Calculated properties

| compound | symmetry | system | theory | result | observed |
|---|---|---|---|---|---|
| ordered W$_{0.5}$Mo$_{0.5}$N | P$\bar{3}$m1 | biaxial ε$_∥$ = -1%, (0001) plane | DFT-PBEsol | DOS within ~0.2 eV of E$_F$ 0.431 states/eV per atom; avg. Fermi velocity v$_F$ 7.524 10⁵ m/s; strain energy E$_s$ 4.615 meV atom⁻¹; mean in-plane stress σ$_∥$ (positive = tensile) -7.441 GPa | - |
| rutile-type IrO$_2$ | - | biaxial ε$_∥$ = +2%, (110) plane | DFT-PBEsol | DOS within ~0.2 eV of E$_F$ 0.506 states/eV per atom; strain energy E$_s$ 18.21 meV atom⁻¹; mean in-plane stress σ$_∥$ (positive = tensile) 13.50 GPa | - |
| TiZrHfN$_3$ | P3m1 | [0001] axis strained uniaxially by -0.5% | DFT-PBE | DOS within ~0.2 eV of E$_F$ 0.352 states/eV per atom; strain energy E$_s$ 0.260 meV atom⁻¹; uniaxial stress (tension positive) -1.591 GPa | - |
| cubic ZrC | - | - | DFT-PBEsol | DOS within ~0.2 eV of E$_F$ 0.152 states/eV per atom; avg. Fermi velocity v$_F$ 5.633 10⁵ m/s | - |
| AgLi$_2$P | P6$_3$/mmc | - | DFT-PBE | DOS within ~0.2 eV of E$_F$ 0.069 states/eV per atom | - |
| Ir$_3$LaB$_2$ | P6/mmm | - | DFT-r2SCAN | DOS within ~0.2 eV of E$_F$ 0.342 states/eV per atom | - |
| cubic CoSrO$_3$ | - | +1% equibiaxial strain in (001), other strain components zero | DFT-PBEsol | DOS within ~0.2 eV of E$_F$ 0.676 states/eV per atom; spin polarization P close to the Fermi level -74.46 %; largest on-site spin moment 1.791 μB; strain energy E$_s$ 2.286 meV atom⁻¹; mean in-plane stress σ$_∥$ (positive = tensile) 3.663 GPa | unstrained CoSrO3 (cubic perovskite, Pm-3m): ordered moment 2.1 μB (polycrystal, for Co, electrochemical synthesis) |
| ordered W$_{0.8}$Mo$_{0.2}$ | R$\bar{3}$m | - | DFT-PBE | DOS within ~0.2 eV of E$_F$ 0.490 states/eV per atom | - |
| simple cubic Bi | - | - | DFT-PBE | DOS within ~0.2 eV of E$_F$ 0.563 states/eV per atom; avg. Fermi velocity v$_F$ 16.49 10⁵ m/s | - |
| Sn$_3$CuO$_4$ | P4mm | under 6 GPa | rev-vdW-DF2 | DOS within ~0.2 eV of E$_F$ 0.215 states/eV per atom | - |
| MoNbN$_2$ | P$\bar{3}$m1 | - | TPSS | DOS within ~0.2 eV of E$_F$ 0.382 states/eV per atom; avg. Fermi velocity v$_F$ 6.207 10⁵ m/s | - |
| α′-FeCo | - | - | DFT (LDA) | DOS within ~0.2 eV of E$_F$ 0.858 states/eV per atom; avg. Fermi velocity v$_F$ 3.352 10⁵ m/s; spin polarization P close to the Fermi level -61.12 %; largest on-site spin moment 2.612 μB | ordered moment 2.9 μB (for Fe) |